Calculated properties

HfCo2Al5 (I4/mmm), (100) surface, 5.9 Å film by HSE06 → work function 4.45 eV
YZrBi (I4/mmm, No. 139), (1 0 0)-oriented surface, 4.3 Å film by r2SCAN → work function 3.57 eV
PdF4, Co substituting for Pd in a sheet, 1 in 4 by r2SCAN → work function 9.48 eV
La<sub>2</sub>Pd<sub>6</sub>In (P-3m1, No. 164), (10-11)-oriented surface, 3.9 Å film by HSE06 → work function 2.95 eV
LuHCl, substitutional C on the H site in a sheet, 1 in 8 by PBEsol (remark: doubtful) → work function 3.92 eV
ScZr<sub>8</sub>, (10-10) film, about 7 Å thick ({11-20} on the underlying hexagonal axes), with Hf for the outermost Zr by r2SCAN → work function 4.23 eV
TaAu<sub>5</sub> (Amm2, No. 38), (0 1 0)-oriented surface, 8.4 Å film by HSEsol (remark: doubtful: the cells may differ in a second way, such as a distortion that only some of them made, so their differences needn't come from the stated change) → work function 4.93 eV
La<sub>3</sub>Pd<sub>6</sub>Zn<sub>2</sub>Al (P-3m1, No. 164), (10-10)-oriented surface, 4.9 Å film by PBEsol → work function 4.05 eV
Ti<sub>4</sub>MoNi (P4/mmm, No. 123), (1 1 0)-oriented surface, 6.6 Å film by PBEsol → work function 4.41 eV
Ru<sub>3</sub>Rh (Imm2, No. 44), (1 0 0)-oriented surface, 5.4 Å film by PBEsol → work function 4.65 eV
TiCoSi4 (R-3m), (11-20) surface, 3.6 Å film by SCAN+rVV10 → work function 4.66 eV
Zr<sub>2</sub>NbAu (P4/mmm, No. 123), (1 1 0)-oriented surface, 4.8 Å film by HSE06 → work function 3.99 eV
Cu<sub>7</sub>Zn<sub>2</sub>Ga<sub>2</sub> (Imm2, No. 44), (0 1 0)-oriented surface, 16.2 Å film by PBEsol → work function 4.44 eV
LaRhNiSnAs (P4/nmm, No. 129), (1 0 0)-oriented surface, 6.4 Å film by vdW-DF-cx (remark: doubtful: the cell's symmetry or starting geometry may have kept it from a lower structure) → work function 3.64 eV
La<sub>2</sub>Rh<sub>2</sub>Pd (Immm, No. 71), (1 0 0)-oriented surface, 4.6 Å film by PBEsol → work function 3.15 eV
MoGeO<sub>2</sub> (R-3m, No. 166), (11-20)-oriented surface, 5.6 Å film by r2SCAN+rVV10 → work function 4.31 eV
Ta2W (I4/mmm), (001) surface, 19.5 Å film by PBEsol → work function 4.08 eV
Rh<sub>5</sub>Pt<sub>2</sub> (I4/mmm, No. 139), (0 0 1)-oriented surface, 13.4 Å film by HSE06 → work function 5.61 eV
Ca<sub>3</sub>Al<sub>2</sub>Si<sub>2</sub> (Immm, No. 71), (0 1 0)-oriented surface, 4.5 Å film by r2SCAN → work function 2.89 eV
Au5Sn (R32), (10-10) surface, 7.4 Å film by r2SCAN → work function 4.82 eV
Nb<sub>2</sub>Pt<sub>2</sub>SeS<sub>3</sub>Te<sub>4</sub>, sheet by r2SCAN (remark: doubtful) → work function 4.57 eV
V2Mo, (110) film, about 11 Å thick, with Si for the outermost V by HSE06 → work function 4.17 eV
YRhIn (P-62m, No. 189), (10-10)-oriented surface, 19.2 Å film by r2SCAN → work function 3.26 eV
Pt<sub>4</sub>AuCu (P4/mmm, No. 123), (1 1 0)-oriented surface, 7.8 Å film by PBEsol → work function 5.57 eV